{"formula": "fluorinated anatase TiO2(101) with terminal F at 5.2 per nm² and bridging F at 5.2 per nm²", "case": "etch step *TiF + *O + HF(g) + H2O(g) → *TiF-F + *O-H + H2O(g), where F is shared with Ti (HF splitting its H-F bond over TiF and O, with H2O as the proton's relay), at a site with one Ti that starts bonded to O at 1.86, O at 1.93, O at 1.93, O at 1.96, O at 2.00 and F at 1.98 Å, 1.16 nm² cell", "xc": "RPBE//r²SCAN+rVV10", "remark": "not checked against measurements; the product is barely a minimum", "ΔE_rxn from isolated reactants to adsorbed products (before desorption) [eV]": 1.03, "E_des of the gaseous product [eV]": 0.26}
{"formula": "dissociation step *CH3CO → *CH3 + *CO on the (100) facet of Rh", "xc": "RPBE//rev-vdW-DF2", "remark": "not checked against measurements", "surface reaction energy ΔE, each adsorbate in its own cell [eV]": -0.30}
{"formula": "reaction Me-amd* → CH3CNCH3* + CH3N* on Al/Cu-terminated η2-CuAl(001) (axes b < c < a)", "case": "Me-amd: N,N'-dimethylacetamidinate", "xc": "rev-vdW-DF2", "remark": "not checked against measurements", "surface reaction energy ΔE, each adsorbate in its own cell [eV]": 0.45}
{"formula": "Si0.5Ge0.5(001)-(2×1) at the Si in-plane lattice parameter (ε = −2.0%), otherwise clean", "case": "reaction SbH* → Sb* + H* (decomposition of an adsorbed fragment; the group's H moves to a surface Ge atom that is bonded to its site) bridging neighbouring atoms of two dimers in one row (Si and Si), 2.36 nm² surface cell", "xc": "HSE06-D3(BJ)//r²SCAN+rVV10", "remark": "not checked against measurements; one random arrangement of the alloy; the reference surface relaxed to a lower form", "ΔrE [eV]": 0.00, "reaction energy for forming the product at the most favorable site found [eV]": -0.22}
{"formula": "reaction IrO(MeCp)* → IrO* + (MeCp)* on Ir(100)", "xc": "RPBE//rev-vdW-DF2", "remark": "this method puts whole depositions too far uphill; an adsorbate's ring lies on the surface, and has nearly left its metal", "surface reaction energy ΔE, each adsorbate in its own cell [eV]": -1.43}
{"formula": "surface dissociation step CHCCHC* + * → CCHCC* + H* on Al/Ru-terminated RuAl(110)", "xc": "optB88-vdW//rev-vdW-DF2", "remark": "not checked against measurements", "surface reaction energy ΔE, each adsorbate in its own cell [eV]": 0.05}
{"formula": "uncovered GaAs (110) crystal face", "case": "etch step (*AsH)(*F)GaF2 → the surface without it + GaF3(g) (GaF3 leaving; once the site has reacted with 3 HF), 1.35 nm² surface cell", "xc": "r²SCAN+rVV10", "remark": "not checked against measurements", "energy of reaction to form the isolated products [eV]": 2.01, "E_des of the gaseous product [eV]": 1.97}
{"formula": "amorphous hydrogenated silicon with 10 at.% hydrogen content (simulated as H12Si108)", "case": "reaction Si-Si + HBr → Si-Br + H-Si of one molecule with one Si-Si bond, at one 2.33 Å bond selected for its low-energy transition state, attacked Si coordinated to 4 Si, leaving Si to 4 Si at 89°, 111° and 134° to that bond", "xc": "r²SCAN on r²SCAN+rVV10 geometries", "remark": "the same calculation in r2SCAN+rVV10 missed its lab check on reaction energies; a learned potential made the glass; other bonds change too; some cells of the glass have a lower form; the attacked bond doesn't fully break", "ΔrE relative to the infinitely separated molecule and glass, negative if exoergic [eV]": -0.05}